We ran r2SCAN meta-GGA on orthorhombic tantalum nickel selenide (lattice parameters a < b < c) (remark: without dispersion, so weakly bound layers or chains may lie too far apart) and found that its lattice constant a is 3.521 Å, its lattice constant b is 13.449 Å and its lattice constant c is 15.727 Å.
When an O atom (bonded to 4 In; 3.26 Å from the defect) at an O vacancy (charge 0; the missing O was bonded to 2 In and 1 Ga; nearest metals Ga at 1.6 Å, In at 2.0 Å, In at 2.2 Å, Ga at 3.0 Å and In at 3.5 Å) in amorphous In-Ga oxide (In:Ga = 3:1) is calculated with LAK on r2SCAN geometries (remark: such values missed their lab check; a learned potential made the glass), the quadrupole coupling C_Q of ¹⁷O is 2.20 MHz.
We ran rev-vdW-DF2 on an adlayer of C2H4 on Ir(111) (1.03 nm² cell) and found that its work function (6.8 per nm²) is 4.49 eV and its mean Bader charge per adsorbate (6.8 per nm²) is -0.20 e.
When a surface W atom (bonded to 10 W, and to 2 C and Mo of the adsorbate; 0.1 Å above the adsorbate-free surface's top heavy atom) beside reacted Mo(CO)6 (split into C5MoO5 (on W) and CO (on W)) on bare W(110) (coverage 0.88 per nm²) is calculated with r2SCAN ΔSCF on r2SCAN+rVV10 geometries (remark: its lab check passed, but had no case like this; other products may be lower), the core-level W 4f7/2 binding energy (from the Fermi level, calibrated to one measured line) is 31.19 eV, the core-level W 4f7/2 binding-energy shift (relative to the substrate's own line) is -0.20 eV, the initial-state part of the W 4f7/2 shift (relative to the substrate's own line) is -0.09 eV and the final-state (screening) part of the W 4f7/2 shift (relative to the substrate's own line) is -0.11 eV.